DFT results

With rev-vdW-DF2, we obtain for ZnAs2F12 in P-1 (at 3 GPa) an electron band mass of 0.74 mₑ.
Calculations on IBr₃ in No. 2 with vdW-DF-cx yield an electron band mass of 0.51 mₑ.
Calculations on CaTiO₃ in No. 38 with hybrid DFT (HSE06) yield an electron band mass of 0.73 mₑ.
With DFT (r2SCAN), we obtain for Ba2GeSe2S2 in P21/m (remark: doubtful) an electron band mass of 0.65 mₑ.
Calculations on KScSe₂ in No. 156 with MGGAC (remark: doubtful) yield an electron band mass of 1.06 mₑ.
With GLLB-SC, we obtain for C₇H₃IN₄ in No. 4 (at 4.5 GPa) (remark: doubtful) an electron band mass of 2.86 mₑ.
Calculations on Rb₂NaP in No. 194 with hybrid DFT (HSE06) yield an electron band mass of 0.16 mₑ.
Calculations on SrReF6 in R-3m (on the lattice of BaReF6) with hybrid DFT (HSE06) (remark: doubtful) yield an electron band mass of 5.12 mₑ.
Calculations on COTe in No. 160 (at 2 GPa) with HLE17 (remark: doubtful) yield an electron band mass of 1.20 mₑ.
With DFT-PBEsol, we obtain for SiGe₇ in No. 115 (at 6 GPa) (remark: doubtful: the gap is so narrow that the bands may be inverted) an electron band mass of 0.25 mₑ.
Calculations on Sr₂BiSbO₆ in No. 148 (at 12 GPa) with DFT (r2SCAN) yield an electron band mass of 0.81 mₑ.
Calculations on SrAg₂S₂ in No. 141 (+1.5% uniaxial strain along [100], other dimensions held) with DFT (r2SCAN) (remark: doubtful: the result may have an error that comes from the set-up or the analysis) yield an electron band mass of 0.35 mₑ.
Calculations on MgCd₂ZnO₄ in No. 25 with MGGAC yield an electron band mass of 0.21 mₑ.
Calculations on Cs2CrF4 in I4/mmm with r2SCAN+rVV10 (remark: not the ground state; doubtful) yield an electron band mass of 2.93 mₑ.
With MN15-L, we obtain for Au₂InAsSe₄ in No. 82 an electron band mass of 0.26 mₑ.
With DFT (r2SCAN), we obtain for BaTeBr in No. 71 (remark: doubtful) an electron band mass of 0.23 mₑ.
With TASK, we obtain for CdZn5STe3Se2 in Pm (on the lattice of MgZn5STe3Se2) an electron band mass of 0.17 mₑ.
With hybrid DFT (HSE06), we obtain for KYbO₂ in No. 166 (on the lattice of RbYbO2) an electron band mass of 0.43 mₑ.
Calculations on HfTiSi₂C₄ in No. 156 with DFT-PBEsol yield an electron band mass of 0.59 mₑ.
Calculations on ScAgO₂ in No. 194 (on the lattice of LuAgO2) with DFT-PBEsol yield an electron band mass of 0.58 mₑ.
With HSE06+D3, we obtain for C₂N₄O₄S₃ in No. 15 (at 3 GPa) an electron band mass of 2.61 mₑ.
Calculations on rocksaline MgWN₂ (+1% biaxial strain in the (0001) plane) with DFT (LDA) yield an electron band mass of 0.45 mₑ.
Calculations on GeH₃Cl in No. 36 with r2SCAN+D3(BJ) yield an electron band mass of 0.56 mₑ.
Calculations on C₆H₄N₂O in No. 14 with r2SCAN+D3(BJ) (remark: doubtful) yield an electron band mass of 4.70 mₑ.